First-principles data

r2SCAN gives AlSb [F-43m] (in shear on (111) along [-1-12], other stresses relaxed) a strain normal to the plane (at 21% shear strain) of 1.5 %, a strain normal to the plane (at 24.5% shear strain) of 2.0 %, a strain normal to the plane (at 28% shear strain) of 2.5 % and a strain normal to the plane (at 31.5% shear strain) of 2.6 %.
r2SCAN predicts that Si3N4 [P31c] (α-Si3N4-type structure, in shear on (0001) along [11-20], other stresses relaxed) (remark: the indices depend on the axes' setting, which may be turned 180° about c from the usual one) has a strain normal to the plane (at 38.5% shear strain) of 2.2 %.
r2SCAN gives titanium diboride [P6/mmm, hexagonal] (AlB2 prototype, fully relaxed shear in the (0001)[2-1-10] slip system) a strain normal to the plane (at 1.4% shear strain) of 0.0 %, a strain normal to the plane (at 3.5% shear strain) of 0.1 %, a strain normal to the plane (at 7% shear strain) of 0.6 %, a strain normal to the plane (at 10.5% shear strain) of 1.3 %, a strain normal to the plane (at 14% shear strain) of 2.4 % and a strain normal to the plane (at 17.5% shear strain) of 3.6 %.
r2SCAN predicts that ruthenia [P42/mnm, tetragonal] (rutile-type structure, shear on (010) along [001], other stresses relaxed) (remark: run without spin, though a magnetic state lies lower at the highest stress; past the first instability in r2SCAN) has a strain normal to the plane (at 26.2% shear strain) of 4.5 % and a strain normal to the plane (at 27.1% shear strain) of 4.8 %.
r2SCAN predicts that cadmium monosulfide [P63mc, hexagonal] (B4 structure, fully relaxed (pure) shear in the (0001)[2-1-10] system) has a strain normal to the plane (at 21% shear strain) of -0.1 %, a strain normal to the plane (at 24.5% shear strain) of -0.4 %, a strain normal to the plane (at 28% shear strain) of -0.7 %, a strain normal to the plane (at 29.8% shear strain) of -0.8 % and a strain normal to the plane (at 31.5% shear strain) of -1.1 %.
r2SCAN gives ZrN [Fm-3m] (under a constant hydrostatic pressure of 4 GPa, in shear on (110) along [1-10], other stresses relaxed, stress and strain counted from the hydrostatic state) a strain normal to the plane (at 1.4% shear strain) of 0.0 %, a strain normal to the plane (at 3.5% shear strain) of 0.2 %, a strain normal to the plane (at 7% shear strain) of 0.8 % and a strain normal to the plane (at 10.5% shear strain) of 1.8 %.